Calculated properties

| Compound | Case | Theory | Computed minimum direct band gap [eV] |
|---|---|---|---|
| antifluorite Li2Te | at 4 GPa | HSE06@PBE | 4.565 |